Calculations on cubic K2SnBr6 (+1.6% biaxial strain in the (001) plane, other dimensions held) with PBEsol yield an energy difference ΔE with respect to the unstrained lattice of 1.188 meV/atom and a mean in-plane stress σ_∥ (positive = tensile) of 0.434 GPa. Calculations on TaTiRu2Rh2Co2 [Pmmm] (+2.4% biaxial strain in the (001) plane, other dimensions held) with PET-OMAD-S (machine-learned potential) yield an energy difference ΔE with respect to the unstrained lattice of 24.82 meV/atom and a mean in-plane stress σ_∥ (positive = tensile) of 11.97 GPa. With PET-MAD-S 1.6+D3(BJ) (machine-learned potential), we obtain for Ba2TiSnO6 [P4/mmm] (+2.4% biaxial strain in the (001) plane, other dimensions held) an energy difference ΔE with respect to the unstrained lattice of 18.09 meV/atom and a mean in-plane stress σ_∥ (positive = tensile) of 8.519 GPa. With MACE-MPA-0 (machine-learned potential), we obtain for TaCu [C2/m] (+1% biaxial strain in the (010) plane) an energy difference ΔE with respect to the unstrained lattice of 1.765 meV/atom and a mean in-plane stress σ_∥ (positive = tensile) of 1.812 GPa. With PBE, we obtain for ordered NiSi0.25Ge0.75 [Pm] (+2% biaxial strain in the (100) plane) (remark: doubtful) an energy difference ΔE with respect to the unstrained lattice of 6.335 meV/atom. With PBE, we obtain for PdCuSn8 [C222] (-2.4% uniaxial strain along [100]) (remark: doubtful) an energy difference ΔE with respect to the unstrained lattice of 1.907 meV/atom. With PBE, we obtain for LiAlW2O8 [P2] (-1.5% biaxial strain in the (100) plane) an energy difference ΔE with respect to the unstrained lattice of 4.571 meV/atom and a mean in-plane stress σ_∥ (positive = tensile) of -4.322 GPa. With PET-OMat-S (machine-learned potential), we obtain for MnFe2Ni9 [Cmmm] (+3% biaxial strain in the (100) plane) an energy difference ΔE with respect to the unstrained lattice of 22.05 meV/atom and a mean in-plane stress σ_∥ (positive = tensile) of 10.16 GPa. With PBEsol, we obtain for Li4TiO4 [Cmcm] (+2.25% shear strain between [001] and [010]) an energy difference ΔE with respect to the unstrained lattice of 0.733 meV/atom and a shear stress τ of 1.057 GPa. With PBEsol, we obtain for Li6AsO5Cl [F-43m] (+0.75% biaxial strain in the (001) plane) an energy difference ΔE with respect to the unstrained lattice of 0.233 meV/atom and a mean in-plane stress σ_∥ (positive = tensile) of 0.726 GPa. With PET-MAD-S 1.6 (machine-learned potential), we obtain for a sheet of WMo3S8 (+1.5% uniaxial strain along a shortest lattice vector) an energy difference ΔE with respect to the unstrained lattice of 2.607 meV/atom and an in-plane uniaxial stress (+ tensile, − compressive) of 1.864 N/m. Calculations on BaSnHf2O6 [Pmm2] (+1.6% biaxial strain in the (001) plane, other dimensions held) with MACE-MPA-0 (machine-learned potential) yield an energy difference ΔE with respect to the unstrained lattice of 8.089 meV/atom and a mean in-plane stress σ_∥ (positive = tensile) of 5.258 GPa. Calculations on ordered Si0.5Ge0.5 [P3m1] (+2% biaxial strain in the (10-10) plane) with GFN1-xTB (tight binding) yield an energy difference ΔE with respect to the unstrained lattice of 8.206 meV/atom and a mean in-plane stress σ_∥ (positive = tensile) of 2.770 GPa. With PBE+D4, we obtain for rock-salt CsBr [Fm-3m] (-1.5% biaxial strain in the (001) plane) an energy difference ΔE with respect to the unstrained lattice of 2.385 meV/atom and a mean in-plane stress σ_∥ (positive = tensile) of -0.515 GPa. Calculations on GeSiN2O [Cm] (-2.25% biaxial strain in the (100) plane, other dimensions held) with PET-MAD-S 1.6 (machine-learned potential) yield an energy difference ΔE with respect to the unstrained lattice of 12.95 meV/atom and a mean in-plane stress σ_∥ (positive = tensile) of -7.315 GPa. With PBEsol, we obtain for AgInW2O8 [P2/c] (-0.8% biaxial strain in the (001) plane) an energy difference ΔE with respect to the unstrained lattice of 1.149 meV/atom and a mean in-plane stress σ_∥ (positive = tensile) of -1.394 GPa. Calculations on InGa2Al2P5 [R3m] (-1.5% biaxial strain in the (11-20) plane) with PET-MAD-S 1.6 (machine-learned potential) yield an energy difference ΔE with respect to the unstrained lattice of 4.829 meV/atom and a mean in-plane stress σ_∥ (positive = tensile) of -2.482 GPa. With rev-vdW-DF2, we obtain for ordered Ta0.5Nb0.5Te2 [P-6m2] (+2% biaxial strain in the (0001) plane, other dimensions held) (remark: doubtful) an energy difference ΔE with respect to the unstrained lattice of 7.999 meV/atom. With PBE, we obtain for Ga3NO3 [R-3m] (+2% uniaxial strain along [11-20]) an energy difference ΔE with respect to the unstrained lattice of 3.124 meV/atom and a uniaxial stress (tension positive) of 4.792 GPa. With MACE-MPA-0+D3(BJ) (machine-learned potential), we obtain for CuPt-ordered GaP0.5As0.5 [R3m] (+1.5% uniaxial strain along [11-20], other dimensions held) an energy difference ΔE with respect to the unstrained lattice of 2.109 meV/atom and a uniaxial stress (tension positive) of 2.069 GPa. Calculations on α-quartz SiO2 (+2% biaxial strain in the (0001) plane, other dimensions held) with PBE+D3(BJ) yield an energy difference ΔE with respect to the unstrained lattice of 2.557 meV/atom and a mean in-plane stress σ_∥ (positive = tensile) of 1.708 GPa. With MACE-MPA-0 (machine-learned potential), we obtain for AlPO4 [P21] (-3% biaxial strain in the (010) plane) an energy difference ΔE with respect to the unstrained lattice of 5.039 meV/atom and a mean in-plane stress σ_∥ (positive = tensile) of -1.701 GPa. With LDA, we obtain for BeGeS3 [R3m] (-1.6% biaxial strain in the (0001) plane) an energy difference ΔE with respect to the unstrained lattice of 7.481 meV/atom and a mean in-plane stress σ_∥ (positive = tensile) of -4.420 GPa. Calculations on Pt3In5Al [P3m1] (-1.5% uniaxial strain along [0001]) with PBEsol (remark: doubtful) yield an energy difference ΔE with respect to the unstrained lattice of 1.648 meV/atom.